Computed values

At the transition-state theory on r²SCAN+rVV10 level, the reaction Zn-O + H2 → Zn-H + H-O of one molecule with one Zn-O bond in vitreous Zn$_{2}$SiO$_{4}$ (one 3.36 Å bond, chosen for its low-lying saddle point, between the attacked Zn (bonded to 3 O) and the leaving O (bonded to 1 Si and 2 Zn, at 65°, 113° and 139° to the bond)) (remark: not checked against measurements; a learned potential made the glass; other bonds change too; reducing the cations instead may be far more favourable; the attacked bond doesn't fully break; a higher saddle may lie on the way; no tunnelling or back reaction) shows a base-10 logarithm of the ZPE-inclusive rate prefactor in s⁻¹ at 25 °C of 12.4, a base-10 logarithm of the ZPE-inclusive rate prefactor in s⁻¹ at 400 °C of 12.0 and a base-10 logarithm of the ZPE-inclusive rate prefactor in s⁻¹ at 900 °C of 11.8. At the transition-state theory on r²SCAN+rVV10 level, the reaction P=O + HCl → P(Cl)-OH of one molecule with one P=O bond in Si$_{28}$B$_{6}$P$_{4}$O$_{75}$ glass (a borophosphosilicate with Si, B and P in the atomic proportions 14:3:2) (single site picked for low TS energy, d(P=O) = 1.45 Å, attacked P coordination 4 O, double-bond O coordination 1 P) (remark: not checked against measurements; the glass is a bond-switching model; the highest of 2 saddles; no tunnelling or back reaction) shows a base-10 logarithm of the ZPE-inclusive rate prefactor in s⁻¹ at 900 °C of 11.7. According to transition-state theory on r²SCAN+rVV10, the reaction Y-O + NH3 → Y-NH2 + H-O of one molecule with one Y-O bond in amorphous Y2Si2O7 (at one 2.26 Å bond picked for a low transition state and for a low product, with the attacked Y bonded to 8 O, and the leaving O to 1 Si and 2 Y at angles of 98° and 141° to the bond) (remark: not checked against measurements; a learned potential made the glass; other bonds change too; the attacked bond doesn't fully break; no tunnelling or back reaction) has a base-10 logarithm of the ZPE-inclusive rate prefactor in s⁻¹ at 25 °C of 13.8, a base-10 logarithm of the ZPE-inclusive rate prefactor in s⁻¹ at 400 °C of 13.3 and a base-10 logarithm of the ZPE-inclusive rate prefactor in s⁻¹ at 900 °C of 13.2. According to transition-state theory on r²SCAN+rVV10, the reaction Si-C + H2S → Si-SH + H-C of one molecule with one Si-C bond in Si$_{40}$O$_{40}$N$_{18}$C$_{10}$H$_{14}$ model of amorphous SiOCN with 11 at.% hydrogen (one representative bond, r = 1.86 Å, attacked atom Si (neighbors O ×2, N ×1, C ×1), leaving atom C (neighbors H ×2, Si ×2, angles to the bond 109°/110°/112°)) (remark: not checked against measurements; the glass is a bond-switching model; no tunnelling or back reaction) has a base-10 logarithm of the ZPE-inclusive rate prefactor in s⁻¹ at 900 °C of 11.5.